Simulation summary

Na3As-type Na3P by DD-RSH-CAM → calculated bandgap difference (lowest direct − fundamental, DD-RSH-CAM) 0.00 eV